Calculated properties

formula  symmetry  system  functional  remark  result
Cu2AgInP2O8  C2/m  -  r²SCAN  doubtful  hole mass (harmonic mean over directions) 4.781 m_e
CuMoTi₂  P4/mmm  -  GGA-PBEsol  -  elastic constant C13 105.5 GPa; elastic constant C33 230.2 GPa; elastic constant C44 36.59 GPa; Poisson's ratio (Hill average) 0.365; longitudinal speed of sound in a polycrystal 5.520 km/s; transverse speed of sound in a polycrystal 2.544 km/s
Rh₅NbZr₆  Immm  -  PET-OMat-S (machine-learned potential)  -  volume 18.2 Å³/atom
Sb₄O₂S₂TeSe  Cm  -  r²SCAN  doubtful  hole mass (harmonic mean over directions) 0.497 m_e
Bi₃As₂Se₂  P1̄  -  PET-MAD-S 1.6 (machine-learned potential)  -  volume 29.4 Å³/atom
C54 TiSi₂  -  point defect Lu_Ti, 1 out of 12  rMS-RPBEl  doubtful: it includes the strain energy of another functional's geometry  substitution energy 1.54 eV
Al₅Ni₄Ru  C2/m  (100)-oriented surface, 11.8-Å-thick slab  r²SCAN  -  density of states within about 0.2 eV of the Fermi level 0.410 states/eV per atom
ScBaTe₃  C2/m  (110)-oriented surface, 11.0-Å-thick slab  GGA-PBEsol  -  surface energy 0.26 J/m2
Mn7As2P2  Amm2  -  PET-OMat-S (machine-learned potential)  -  transverse speed of sound in a polycrystal 2.935 km/s; elastic Debye temperature 415.4 K
hexagonal perovskite Ta₄Ba₅O₁₅  -  point defect Ru_Ta (3-fold site), 1 out of 4  r²SCAN  -  lattice constant a 5.782 Å; lattice constant c 11.79 Å; mean distance from the doped site to its 3 nearest neighbours 1.839 Å; change in volume per atom -1.125 %
SnCu₂Au₂  I4mm  -  HSE  -  density of states within about 0.4 eV of the Fermi level 0.237 states/eV per atom
pilsenite (Bi4Te3)  R-3m  (11-20) surface, 11.2 Å film  GGA-PBEsol  -  work function 4.27 eV
RuIr6Ga  P4/mmm  -  GGA-PBEsol  -  lattice constant a 3.818 Å; lattice constant c 7.660 Å
GaRhSe₃  P2₁/m  two-dimensional structure, 3 layers thick  DFT-LDA  -  electron affinity 4.97 eV
Mo₂W₂Ta  R3̄m  substitutional vanadium on the tungsten site, 1 out of 14  PET-OMAD-S (machine-learned potential)  -  substitution energy -0.15 eV
MgYTl  P-62m  (10-10) surface, 6.5 Å film  GGA-PBEsol  -  work function 3.28 eV
Ba₂SiSeS₄  Cm  -  AM05  doubtful: it includes the strain energy of another functional's geometry  energy of formation -1.29 eV/atom
Ga₄InN₂As₃  R3m  (112̄0)-oriented surface, 7.4-Å-thick slab  DFT-LDA  -  electron affinity 4.04 eV
CdCu₂SiS₂Se₂  C2  -  RS-DDH  -  calculated widest gap near the Fermi level 1.786 eV; calculated gap between filled and empty levels 1.786 eV
Nb₂ScB₄  Immm  (010)-oriented surface, 6.7-Å-thick slab  r²SCAN  -  density of states within about 0.2 eV of the Fermi level 0.633 states/eV per atom
Mg2AuAg  Fm-3m  Cd substituting for Au, 1 in 16  SCAN+rVV10  -  density of states within about 0.4 eV of the Fermi level 0.270 states/eV per atom
Ni₅Fe₂  R3̄m  -  MACE-MPA-0 (machine-learned potential)  -  lowest optical phonon at the zone centre (negative if imaginary) 58.67 cm⁻¹
In₅Te₂Se₂S  R3m  point defect I_S, 1 out of 4  r²SCAN  -  substitution energy 0.52 eV
PtCoF₆  R3̄  point defect Ni_Co, 1 out of 4  HSE  -  calculated widest gap near the Fermi level 3.200 eV; calculated gap between filled and empty levels 3.200 eV; net spin moment of the cell 11 μB; largest spin moment on one atom 2.773 μB
PtPd₃Zr₂Si₄  C222  -  r²SCAN  -  mean distance from Pd to its 4 nearest neighbours 2.424 Å
CoTi₄  I4/m  (100)-oriented surface, 10.5-Å-thick slab  BEEF-vdW  -  density of states within about 0.2 eV of the Fermi level 1.280 states/eV per atom
Zn₂La₃  I4/mmm  (110)-oriented surface, 7.9-Å-thick slab  DFT-LDA  doubtful  density of states within about 0.2 eV of the Fermi level 0.910 states/eV per atom
VNb₃N₄  P3m1  point defect v_Nb⁰ (site 3 of 3), calculated in a cell of 32 atoms  r2SCAN-L  -  density of states within about 0.4 eV of the Fermi level 0.550 states/eV per atom
ZnCu₄Ca₂Ge₃  P4̄m2  point defect V_Ge⁰ (5-fold site), relative to the pure elements, supercell of 30 atoms  GGA-PBEsol  -  defect formation energy 1.98 eV
CoRuSc₂  P4/mmm  point defect Ni_Co, 1 out of 8  GGA-PBEsol  -  substitution energy -0.49 eV
HfAgZn  I4mm  (110) surface, 10.8 Å film  HSE03  doubtful: it includes the strain energy of another functional's geometry  surface energy 1.38 J/m2
Al₆Cu₆Ti  C2/m  point defect V_Cu⁰ (site 1 of 2), calculated in a cell of 26 atoms  DFT-LDA  -  density of states within about 0.4 eV of the Fermi level 0.351 states/eV per atom